Computed values

With r²SCAN shifted to the HSE06 gap, we obtain for NiGaIO₆ (No. 163) a photon energy hν at the 1 per micron onset of direct absorption of 4.29 eV, a calculated E_onset − E_g of 0.68 eV, a photon energy hν at the 10 per micron onset of direct absorption of 4.79 eV, an optical absorption coefficient for vertical transitions at a wavelength of 589 nm of 0.00 per μm and a maximum theoretical PV efficiency for a 0.5-micrometer-thick absorber (direct absorption only) of 0.0 %.
Calculations on CeCrTiO₆ (No. 102) with r²SCAN+U yield a m_n* parallel to the (001) plane of 3.9 m_e and a m_e*[001] of 42 m_e.
Calculations on Li4Zn(NH2)6 (C2221) with DFT-r2SCAN yield an electron mass parallel to the b-axis of 0.48 m_e, a m_e*[001] of 0.54 m_e and an electron effective mass along a of 0.55 m_e.
Calculations on Nb₃VC₂P₂ (No. 156) with DFT-r2SCAN yield an average Bader volume of Nb of 11.9 Å3, an average Bader volume of V of 8.7 Å3, an average Bader volume of C of 11.6 Å3 and an average Bader volume of P of 18.2 Å3.
Calculations on Ca₂MnAl₂Si₃O₁₂(OH) (No. 11) with r²SCAN+U yield a B_0 of 128 GPa.
Calculations on CaZn3F8 (Cm) with DFT-r2SCAN yield a shortest Zn–F bond length of 1.96 angstrom and a shortest Ca–F bond length of 2.23 angstrom.
With r²SCAN+U, we obtain for MgNiF5 (C2/c) a main component V_zz of the EFG tensor at Mg of 1.65 ×10²¹ V/m², an EFG asymmetry parameter η at the Mg site of 0.38, an absolute value of the nuclear quadrupole coupling constant of magnesium of 7.95 MHz, a highest zero-field quadrupole resonance frequency of the Mg nuclei of 2.32 MHz, a main component V_zz of the EFG tensor at Ni of -11.7 ×10²¹ V/m² and an EFG asymmetry parameter η at the Ni site of 0.23.
With DFT-r2SCAN, we obtain for Ti4RuRh3 (P4/mmm) a G of 45.2 GPa, a Young's modulus of elasticity of 127 GPa, a lateral contraction ratio ν of 0.40, a crystallographic density D_x of 8.52 g/cm3, a bulk modulus under hydrostatic loading of 211 GPa and an elastic anisotropy (universal index) of 3.0.